Computed values

crystal	system	functional	remark	result
beta-Ga2O3	O–Ge defect pair (O_i–Ge_Ga), +1 charge state, on the gallium site coordinated by 6 O at 1.94 to 2.08 Å and the oxygen site coordinated by 3 Ga at 1.84 to 1.94 Å	r²SCAN	-	Ga Bader charge (one atom, 3.6 Å from the defect center) 2.00 e
hexagonal GaN	F–As defect pair (FN–AsN), in the q = +2 charge state	r²SCAN	-	Ga Bader charge (one atom, 3.6 Å from the defect center) 1.64 e; N Bader charge (one atom, 3.9 Å from the defect center) -1.62 e; average Bader charge of 2 N atoms 4.1 Å from the defect center -1.60 e; average Bader charge of 2 N atoms 4.5 Å from the defect center -1.60 e
amorphous InGaZnO4 with 6.9 OH per nm²	surface Ga atom (bonded to 3 O, and to C of the adsorbate; 2.0 Å below the adsorbate-free surface's top heavy atom) beside reacted AlEt3 (split into C4H10Al (on O) and C2H5 (on Ga)), coverage 0.86 per nm²	r2SCAN on r2SCAN+rVV10 geometries	one small patch, and a learned potential made the glass; the surface is metastable, as it has a lower form; other products may be lower	ground-state partial charge on Ga from Bader analysis 1.68 e; Q_Bader of Ga (final state, incl. core-hole charge) 2.01 e